First-principles data

Q: What does DFT (r2SCAN) give for near-interface oxygen vacancy in a-HfO$_2$/a-InGaZnO$_4$ (0.7 Å into the amorphous HfO2 from interface 2, at a site bonded to 2 Hf + 1 Zn) (remark: one site in one model; one charge is only metastable; a lower structure may be missing; the same calculation in HSE06 missed its lab check)?
A: The +2/0 trap level above the valence band edge of amorphous InGaZnO$_4$ is 2.77 eV.

Task: estimate the TASK result for near-interface oxygen vacancy in a-Al$_2$O$_3$/a-InGaZnO$_4$ (2.0 Å into the amorphous Al2O3 from interface 1) (remark: one site in one model; a metastable level in HSE06; the same calculation in HSE06 missed its lab check).
Answer: +1/0 trap level above the valence band edge of amorphous InGaZnO$_4$ 1.55 eV

Task: estimate the TASK result for interstitial H near the a-SiO$_2$/a-InGaZnO$_4$ interface (1.9 Å into the amorphous InGaZnO4 from interface 2, bonded to 1 O at charge +1, bonded to 1 O at charge -1) (remark: one site in one model; one charge is only metastable; the glass itself may hold the carrier; the H stays a proton, with its electrons on the stack's own atoms; the same calculation in HSE06 missed its lab check).
Answer: +1/0 trap level above the valence band edge of amorphous InGaZnO$_4$ 3.43 eV